Calculated properties

Calculations on C15H18N2O3 in #2 with r2SCAN+rVV10 yield an average Bader charge of C of 0.22 e, an average Bader charge of H of 0.08 e, an average Bader charge of O of -0.99 e and an average Bader charge of N of -0.83 e. Calculations on Sr5Al6 in P-6m2 with DFT (r2SCAN) yield a modulus of rigidity of 22.1 GPa, an elastic modulus (E) of 55.1 GPa, a lateral contraction ratio ν of 0.25, a mass density of 3.13 g/cc, a bulk modulus under hydrostatic loading of 36.5 GPa and a universal anisotropy index A^U of 0.18. With r2SCAN+U, we obtain for BaZnMnF7 in #14 a rate of change of the band gap with pressure of -28.3 meV/GPa, a computed dE_g/d ln V of 1.74 eV, a computed V(∂E_g^dir/∂V) of 1.81 eV, a logarithmic volume derivative of the magnetic moment of 0.08 and a bulk modulus under hydrostatic loading of 61.6 GPa. With DFT (r2SCAN), we obtain for Sr(IO3)2 in #2 an elastic constant C44 of 19.2 GPa, an elastic constant C55 of 24.1 GPa, an elastic constant C66 of 23.2 GPa, an elastic constant C14 of -0.3 GPa, an elastic constant C15 of -1.8 GPa and an elastic constant C16 of -3.4 GPa.